Simulation summary

## NiSrOTe in Cmcm
hybrid DFT (HSE06) results
theoretical band gap: 0.00 eV